First-principles data

formula & symmetry & system & method & outer atoms move out from slab middle (Au) [Å] \\
\hline
MnAu2(1 0 1) surface & I4/mmm, no. 139 & terminated by Au over Mn & r2SCAN & -0.06 \\